At the ωB97M-V//ωB97X-D3(BJ) level, gaseous InF3(OMe2) (name: (dimethyl ether)trifluoroindium) shows a In 5s share of the extra electron's orbital in the fragmented anion of 49 %, a In 5p share of the extra electron's orbital in the fragmented anion of 23 %, a F 2p share of the extra electron's orbital in the fragmented anion of 22 %, a share of the extra electron's orbital in the fragmented anion that lies outside the free atoms' occupied shells of 5 % and a root-mean-square radius of the extra electron's orbital in the fragmented anion of 1.8 Å.
At the ωB97M-V//ωB97X-D3(BJ) level, gaseous InF3(NCMe) (name: (acetonitrile)trifluoroindium) shows a In 5s share of the extra electron's orbital in the fragmented anion of 49 %, a In 5p share of the extra electron's orbital in the fragmented anion of 22 %, a F 2p share of the extra electron's orbital in the fragmented anion of 22 %, a share of the extra electron's orbital in the fragmented anion that lies outside the free atoms' occupied shells of 6 % and a root-mean-square radius of the extra electron's orbital in the fragmented anion of 1.8 Å.